gaseous SiI(OMe)2, name: iododimethoxosilicon
functional: binary-encounter-Bethe (BEB) theory on Hartree-Fock orbitals with an ωB97M-V threshold
remark: this method missed its lab check
peak total electron-impact ionization cross section: 16.0 Å²

wurtzite ZnO in P63mc, Al on Zn's site, charge +1, C3v symmetry
functional: RPBE at r²SCAN's lattice
mean distance from Al to 4 O neighbours (for the defect's Al): 1.791 Å

otherwise bare InN(11-20), reaction Cl* + H* → HCl(g) (recombinative desorption) at two bonded surface atoms (In-Cl and N-H), cell cross-section 1.40 nm² parallel to the surface
functional: r²SCAN+rVV10
zero-point correction to the reaction energy (to the separated products): -0.15 eV

polar o-phase (Pca21) ZrO2 (100) film with 6 layers of metal ions and vacuum on both sides, polar axis [001], bare (1×2) slab, 2 Sc on Zr sites and 1 oxygen vacancy per 51 Å², dopants in the 2nd cation layer
functional: PBEsol on r²SCAN+rVV10 geometries
remark: not checked against measurements; includes a move of the O vacancy to the surface
solution energy (taking up bixbyite Sc2O3 and giving off monoclinic ZrO2): 0.311 eV per Sc
change on doping in the vacuum-level step (face near the dopants minus far face): 0.07 eV

amorphous phase of In-Ga-Zn-O with 10:1:1 cation stoichiometry, O atom (bonded to 3 In and 1 Zn; 3.96 Å from the defect) at interstitial H (charge -1; as H on metal; nearest metals In at 1.8 Å, Zn at 2.7 Å, In at 2.9 Å, In at 3.3 Å and Ga at 3.3 Å)
functional: HSE06 on r²SCAN geometries
remark: such values missed their lab check; a learned potential made the glass; the structure isn't a minimum in HSE06; usually not the lowest form at this charge; the sign means little, as η is near 1
quadrupole coupling C_Q of ¹⁷O: 1.25 MHz

a single P adatom on W(110)
functional: transition-state theory on PBEsol with r²SCAN+rVV10's prefactor
remark: the same calculation in r2SCAN+rVV10 missed its lab check on barriers
rate per path of hopping in the easiest direction (25 °C): 0.0038 s⁻¹
rate per path of hopping in the easiest direction (100 °C): 4.0 s⁻¹
rate per path of hopping in the easiest direction (250 °C): 11000 s⁻¹
rate per path of hopping in the easiest direction (400 °C): 910000 s⁻¹

bare Cu(111), O atom (bonded to H and C, and to Cu of the surface) of intact adsorbed tBuOH, coverage 1.14 per nm²
functional: PBEsol ΔSCF on r²SCAN+rVV10 geometries
remark: not checked against measurements
core-level O 1s binding-energy shift (relative to O bonded to H and C in gaseous tBuOH, after adding the adsorbate-free surface's work function): -0.76 eV

bixbyite Y2O3, Si-vacancy pair (Si_{Y}–V_{O}), charge +3, on the Y site with 6 O at 2.25 to 2.33 Å, atom: O with 1 Si at 1.67 Å and 3 Y at 2.37 to 2.94 Å, 1.7 Å from the defect
functional: r²SCAN ΔSCF
remark: such values missed their lab check
core-level O 1s binding-energy shift (relative to the perfect crystal): 1.78 eV
initial-state part of the O 1s shift (relative to the perfect crystal): 1.51 eV
final-state (screening) part of the O 1s shift (relative to the perfect crystal): 0.27 eV

Ti substituting for Mo at the coincidence interface of tetragonal MoSi2(110) with Ti-terminated TiN(111), one solute per 0.71 nm² of interface, lattice-matched at 4:9 surface cells with a 0.1° twist, mismatch strain of 0.9% and 0.6% taken up by TiN
functional: DFT (r2SCAN)
remark: not checked against measurements; an idealized interface, with no sites tried inside the TiN; may not be fully relaxed; the conductor would break within itself first
free-surface segregation energy from a substitutional site in bulk MoSi2 (negative if bound) (solute on the TiN fracture surface): 1.76 eV

the reaction SiH2Cl2* → SiH2Cl* + Cl* on Co/Si-terminated CoSi(100) precovered with 3.2 Me-amd per nm², 1.56 nm² cell, Me-amd: N,N'-dimethylacetamidinate
functional: rev-vdW-DF2
remark: this method missed its lab check on clean surfaces' barriers; the layer has a lower arrangement that the search missed; any barrier to entering the layer is left out
energy of the transition state relative to the gas-phase reactant: -0.07 eV

SiO2 in P42/mnm, rutile-type structure, in tension along [001], other stresses relaxed
functional: DFT (r2SCAN)
transverse strain (along [100], at 15% tensile strain): -3.6 %

O vacancy capturing one H in amorphous In-Al-O (In:Al = 2:1), mean across sites
functional: r²SCAN + transition-state theory
remark: a learned potential made the glass; not checked against measurements
log10 of the lowest-barrier hop's rate per second (charge +1, from H on metal to a hydroxyl, at 100 °C): 0.1
log10 of the lowest-barrier hop's rate per second (charge +1, from H on metal to a hydroxyl, at 250 °C): 3.8
log10 of the lowest-barrier hop's rate per second (charge +1, from H on metal to a hydroxyl, at 400 °C): 6.0

Al(dmap)Cl2 adsorbed on Al/Cu-terminated θ-CuAl2(101), dmap: 1-dimethylamino-2-propoxide
functional: detailed balance with unit sticking on optB88-vdW//rev-vdW-DF2
remark: the same calculation in rev-vdW-DF2 missed its lab check on binding energies
log10 of the desorption rate constant in s⁻¹ (200 °C): -0.2
log10 of the desorption rate constant in s⁻¹ (300 °C): 2.9
log10 of the desorption rate constant in s⁻¹ (400 °C): 5.1

Mo in Im-3m, ordered alloy with tellurium at a site fraction x = 1/16 on the molybdenum sublattice, uncharged Mo15Te ordered cell, symmetry Pm-3m, pulled along [100] under uniaxial stress
functional: DFT (r2SCAN)
strain energy (at 13.4% tensile strain): 190.9 meV/atom
strain energy (at 15% tensile strain): 225.1 meV/atom
strain energy (at 17.5% tensile strain): 274.6 meV/atom

SiO2 on 3C-SiC(001), O atom (bonded to 2 Si at 1.60 to 1.63 Å with an angle of 120°; at the interface) in a stack
functional: hybrid DFT (HSE06)
remark: one small model of the interface
intrinsic-atomic-orbital (IAO) charge of O (ground state): -0.89 e

bare monoclinic HfO2(-111), Si atom (in C3H9OSi; bonded to O and 3 C) of reacted SiMe3(OH) (split into C3H9OSi (on Hf) and H (on O)), coverage 0.76 per nm²
functional: HSE06 ΔSCF on r²SCAN+rVV10 geometries
remark: not checked against measurements; other products may be lower
core-level Si 2p3/2 binding-energy shift (relative to Si bonded to O and 3 C in gaseous SiMe3(OH)): -1.06 eV